| formula | case | theory | remark | result |
|---|---|---|---|---|
| (CH3)2NNH2 adsorbed on Ir(111) | - | optB88-vdW//rev-vdW-DF2 | the same calculation in rev-vdW-DF2 missed its lab check | surface binding energy of the adsorbate, Eb (negative if bound) -1.83 eV; formation energy relative to CH4(g), NH3(g) and H2(g) 1.55 eV |
| MoO2Cl2/NiSi(010), clean surface, Pnma setting (b shortest) | associative (non-dissociative) adsorption at 0.89 nm⁻² | r2SCAN+rVV10 | not checked against measurements; the thin slab distorts; the surface is metastable, as it has a lower form | adsorption energy, negative when adsorption is favourable -3.96 eV |
| tBuNH2 adsorbed on β-Si3N4(0001) with 6.0 NH2 and 6.0 NH per nm² | associative (non-dissociative) adsorption at 0.67 nm⁻² | HSE06-D3//r2SCAN+rVV10 | not checked against measurements | adsorption energy, negative when adsorption is favourable -0.53 eV |
| Zr(NEtMe)4 adsorbed on bare anatase TiO2(101) | associative (non-dissociative) adsorption at 0.52 nm⁻² | HSE06-D3//r2SCAN+rVV10 | not checked against measurements; partly dissociated, with a bond stretched by over 18% | adsorption energy, negative when adsorption is favourable -3.51 eV |
| O2 adsorbed on bare InP(110) | coverage 0.68 per nm², intact | RPBE-D3//r2SCAN+rVV10 | the same calculation in r2SCAN+rVV10 missed its lab check; a bond of the surface opens | adsorption energy, negative when adsorption is favourable -0.93 eV |
| CH3F adsorbed on the (111) facet of CoSi2 with Si as the terminating layer | - | rev-vdW-DF2 | this method missed its lab check | surface binding energy of the adsorbate, Eb (negative if bound) -0.19 eV; formation energy relative to CH4(g), HF(g) and H2(g) 0.93 eV |
| NO adsorbed on Cl-terminated Si(100)-(2×1) with one Cl per dimer atom | associative (non-dissociative) adsorption at 0.85 nm⁻² | HSE06-D3//r2SCAN+rVV10 | not checked against measurements; the gap nearly closes, so it's sensitive to the cell and method; at best metastable, as a reacted form is lower in r2SCAN+rVV10 | adsorption energy, negative when adsorption is favourable -0.10 eV |
| AlBr2Cl adsorbed on the (110) facet of Al3Ta with Al as the terminating layer | - | rev-vdW-DF2 | this method missed its lab check | surface binding energy of the adsorbate, Eb (negative if bound) -2.41 eV; ΔEf [Al(s), HBr(g), HCl(g), H2(g) reference] -5.40 eV |
| TaF5 on unpassivated, bare Ru(0001) | associative (non-dissociative) adsorption at 0.99 nm⁻² | vdW-DF2 | the same calculation in r2SCAN+rVV10 missed its lab check; counts from the monomer, though the vapour can be largely dimers | adsorption energy, negative when adsorption is favourable -0.67 eV |
| HCl adsorbed at the bare (010) face of α-MoO3 | associative (non-dissociative) adsorption at 0.77 nm⁻² | RPBE-D3//r2SCAN+rVV10 | not checked against measurements | adsorption energy, negative when adsorption is favourable -0.15 eV |
| BuSH adsorbed on amorphous SiO2 with 2.1 OSiMe3 and 2.1 OH per nm² | associative (non-dissociative) adsorption at 0.69 nm⁻² | rev-vdW-DF2//r2SCAN+rVV10 | not checked against measurements; one small patch, and a learned potential made the glass; the surface is metastable, as it has a lower form | adsorption energy, negative when adsorption is favourable -0.58 eV |
| AlCl3 on the hydroxylated (0001) face of alpha-phase Al2O3 bearing 15.3 bridging OH nm⁻² | associative (non-dissociative) adsorption at 0.73 nm⁻² | HSE06-D3//r2SCAN+rVV10 | not checked against measurements; counts from the monomer, though the vapour can be largely dimers | adsorption energy, negative when adsorption is favourable -2.73 eV |
| CH3CH(CH3)NC(CH3)NC(CH3)CH3 adsorbed on Co/Si-terminated CoSi(100) | - | r2SCAN+rVV10//rev-vdW-DF2 | the same calculation in rev-vdW-DF2 missed its lab check; the slab's lower magnetic state isn't used | surface binding energy of the adsorbate, Eb (negative if bound) -3.01 eV; formation energy relative to CH4(g), NH3(g) and H2(g) 5.93 eV |
| HfCp(NMe2)3 adsorbed on bare Cu(111) | associative (non-dissociative) adsorption at 0.67 nm⁻² | r2SCAN+rVV10 | this method missed its lab check | adsorption energy, negative when adsorption is favourable -1.52 eV |
| HCN on the Si-terminated PtSi(011) surface (axes b < a < c) | - | optB88-vdW//rev-vdW-DF2 | the same calculation in rev-vdW-DF2 missed its lab check | surface binding energy of the adsorbate, Eb (negative if bound) -1.15 eV; formation energy relative to CH4(g), NH3(g) and H2(g) 1.95 eV |
| Sn(NMe2)4 adsorbed on bare Si0.5Ge0.5(100), with buckled dimers (p(2×2)) | associative (non-dissociative) adsorption at 0.82 nm⁻² | HSE06-D3//r2SCAN+rVV10 | the same calculation in r2SCAN+rVV10 missed its lab check; one random arrangement of the alloy; at best metastable, as a reacted form is lower in r2SCAN+rVV10 | adsorption energy, negative when adsorption is favourable -2.01 eV |
| SF6 adsorbed on 4H-SiC(0001) with monolayer H termination of the top Si atoms | associative (non-dissociative) adsorption at 1.02 nm⁻² | r2SCAN+rVV10 | not checked against measurements | adsorption energy, negative when adsorption is favourable -0.17 eV |
| CH2CO adsorbed on Si-terminated IrSi(011) (axes b < a < c) | - | RPBE//rev-vdW-DF2 | the same calculation in rev-vdW-DF2 missed its lab check | surface binding energy of the adsorbate, Eb (negative if bound) -1.24 eV; formation energy relative to CH4(g), H2O(g) and H2(g) 2.71 eV |
| AlH(CH3)2 adsorbate on the Al termination of θ-CuAl2(001) with an existing adlayer of 6.8 CH3 per nm² | surface cell area 1.46 nm² | rev-vdW-DF2 | this method missed its lab check on clean surfaces; the surface itself rearranges; the layer rearranges into a higher form than its reference, and a lower one may exist | surface binding energy of the adsorbate, Eb (negative if bound) -0.84 eV; change in adsorption energy relative to the clean surface (positive = weaker binding) 0.69 eV |
| MeSH adsorbed on W(110), with half a layer of O in threefold hollows (2×1) | coverage 0.88 per nm², intact | RPBE | not checked against measurements; at best metastable, as a reacted form is lower in r2SCAN+rVV10 | adsorption energy, negative when adsorption is favourable -0.21 eV |
| WCl5/O-terminated TiN(111), the O filling every site of the would-be next N layer | associative (non-dissociative) adsorption at 1.08 nm⁻² | vdW-DF2 | not checked against measurements; an idealized termination; at best metastable, as a reacted form is lower in r2SCAN+rVV10 | adsorption energy, negative when adsorption is favourable -0.47 eV |
| AlI* on Al/Ni-terminated NiAl(110) precovered with 10.7 O*/nm² | surface cell area 0.94 nm² | optB88-vdW//rev-vdW-DF2 | the same calculation in rev-vdW-DF2 missed its lab check on clean surfaces; the surface itself rearranges | surface binding energy of the adsorbate, Eb (negative if bound) -3.84 eV; change in adsorption energy relative to the clean surface (positive = weaker binding) -1.48 eV |
| H2S-adsorbed slab of hydroxylated β-Ga2O3(010) with 5.8 terminal OH and 5.8 bridging OH per nm² | associative (non-dissociative) adsorption at 0.73 nm⁻² | RPA@PBEsol//r2SCAN+rVV10 | not checked against measurements | adsorption energy, negative when adsorption is favourable -0.37 eV |
| SiH3Cl adsorbed on bare C54-TiSi2(001) | coverage 0.64 per nm², intact | rev-vdW-DF2 | not checked against measurements; the thin slab distorts; the surface is metastable, as it has a lower form; at best metastable, as a reacted form is lower in r2SCAN+rVV10 | adsorption energy, negative when adsorption is favourable -1.16 eV |
| SiHMe3 adsorbed on bare Mo(110) | associative (non-dissociative) adsorption at 0.89 nm⁻² | rev-vdW-DF2 | the same calculation in r2SCAN+rVV10 missed its lab check; at best metastable, as a reacted form is lower in r2SCAN+rVV10 | adsorption energy, negative when adsorption is favourable -0.42 eV |
| OH on unpassivated, bare Ti(0001) | associative (non-dissociative) adsorption at 0.84 nm⁻² | RPBE | the same calculation in r2SCAN+rVV10 missed its lab check; the slab's magnetism is unchecked; at best metastable, as a reacted form is lower in r2SCAN+rVV10 | adsorption energy, negative when adsorption is favourable -5.14 eV |
| HCl adsorbed on monolayer WSe2 (freestanding) | associative (non-dissociative) adsorption at 0.66 nm⁻² | r2SCAN+rVV10 | not checked against measurements | adsorption energy, negative when adsorption is favourable -0.16 eV |
| adsorbed SiH2Cl2 on a fluorinated wz-ZnO (10-10) surface carrying 11.9 F atoms per nm² | associative (non-dissociative) adsorption at 0.75 nm⁻² | RPBE-D3//r2SCAN+rVV10 | not checked against measurements; the surface is metastable, as it has a lower form; at best metastable, as a reacted form is lower in r2SCAN+rVV10 | adsorption energy, negative when adsorption is favourable -0.33 eV |
| N2H4 over hydroxylated h-La2O3(0001) (hexagonal, 10.0 OH per nm²) | associative (non-dissociative) adsorption at 0.83 nm⁻² | ωB97M-V//r2SCAN+rVV10 | not checked against measurements; distant slab atoms move, so it may depend on the cell's size; one of several forms of this termination; the surface is metastable, as it has a lower form; a bond of the surface opens | adsorption energy, negative when adsorption is favourable -0.97 eV |
| SiH3(NMe2) adsorbed on bare Cu2O(111) | coverage 0.81 per nm², intact | rev-vdW-DF2//r2SCAN+rVV10 | not checked against measurements; at best metastable, as a reacted form is lower in r2SCAN+rVV10 | adsorption energy, negative when adsorption is favourable -1.45 eV |
| WOCl adsorbed on the Si-terminated (112) surface of tetragonal WSi2 | - | rev-vdW-DF2 | this method missed its lab check | surface binding energy of the adsorbate, Eb (negative if bound) -6.11 eV; ΔEf [W(s), HCl(g), H2O(g), H2(g) reference] -2.04 eV |
| W(CO)6 bound to hydroxylated bixbyite-phase Y2O3(111), areal density of bridging OH 3.1/nm² | associative (non-dissociative) adsorption at 0.52 nm⁻² | HSE06-D3//r2SCAN+rVV10 | not checked against measurements | adsorption energy, negative when adsorption is favourable -1.88 eV |